{"formula": "amorphous InGaZnO4 (a-InGaZnO4)", "case": "In atom (bonded to 6 O; 2.70 Å from the defect) at interstitial H (charge +1; as a hydroxyl; nearest metals Zn at 2.2 Å, Ga at 2.4 Å, In at 2.7 Å, Ga at 2.8 Å and In at 2.9 Å)", "xc": "LAK on r²SCAN geometries", "remark": "such values missed their lab check, which had only other elements; a learned potential made the glass", "quadrupole coupling C_Q of ¹¹⁵In [MHz]": 180}